Q: What does RPBE on rescaled r2SCAN geometries give for a freestanding 0.79-nm-thick (001)-oriented thin film of molybdenum nitride (Mo₂N) (I4₁/amd, #141) (12-atomic-layer-thick film)?
A: The g(EF), electronic density of states per atom at the Fermi level is 0.492 states/(eV atom).

Task: estimate the PBEsol result for randomly distributed H_N substitutional defects in titanium nitride (TiN) (Fm3̄m, #225) (6% of N sites, equivalent to 2.9 per 100 total lattice sites).
Answer: g(EF), electronic density of states per atom at the Fermi level 0.40 states/(eV atom)

Task: estimate the LDA on PBEsol geometries result for randomly placed interstitial O atoms in IrAl (Pm-3m) (2.8 per 100 lattice sites).
Answer: g(EF), electronic density of states per atom at the Fermi level 0.24 states/(eV atom)

Task: estimate the r2SCAN on PBEsol geometries result for chemical (antisite) disorder in Rh-Al compound RhAl (Pm3̄m, #221) (chemical long-range order 0.00 on a scale from 0 for random to 1 for ordered) (remark: the lattice partly rebuilt itself on relaxing; a cell changed shape, which a film might not allow; not fully relaxed).
Answer: g(EF), electronic density of states per atom at the Fermi level 0.47 states/(eV atom) and E − E_perfect per atom 0.465 eV per atom

Task: estimate the PBEsol on rescaled r2SCAN geometries result for a freestanding 1.17-nm-thick (010)-oriented thin film of nickel silicide (NiSi) (Pnma, #62) (7 atomic layers thick, top surface covered by an ordered hydrogen overlayer at 3.5 atoms nm⁻²).
Answer: N(EF) per atom of the conductor 0.320 states/(eV atom)

Task: estimate the r²SCAN result for a free-standing wire, 1.27 nm across and running along [100], of W (Im3̄m, #229) (25 atoms in one repeat length).
Answer: g(EF), electronic density of states per atom at the Fermi level 0.666 states/(eV atom)

Q: What does r2SCAN on PBEsol geometries give for randomly distributed Mo_Al substitutional defects in Al-Mo compound Al₅Mo (R3̄c, #167) (8% of Al sites, equivalent to 6.2 per 100 total lattice sites)?
A: The g(EF), electronic density of states per atom at the Fermi level is 0.29 states/(eV atom).

Q: What does PBEsol give for a free-standing wire, 0.56 nm across and running along [101̄0], of Co (P6₃/mmc, #194) (10 atoms in one repeat length) (remark: a lower magnetic state may have been missed)?
A: The g(EF), electronic density of states per atom at the Fermi level is 1.26 states/(eV atom).